DFT-r2SCAN predicts that the (0001) surface plane of CaHf3N4 (P63/mmc, no. 194) has a surface energy per unit area of 1.60 J m-2. r2SCANh predicts that TlLa12Ag3Ge4S28 (P3) has a net magnetization of 0.00 μB per atom. DFT-r2SCAN gives NdCo2B2 (I4/mmm, no. 139) a bulk modulus B0 of 151 GPa. DFT-r2SCAN predicts that Sc2S (P4/nmm) has a mass density of 3.28 g/cm^3, a ΔE vs. competing phases of 21 meV atom⁻¹, a cohesive energy of the solid of 5.06 eV atom⁻¹ and a N(EF) of 0.45 per eV per atom.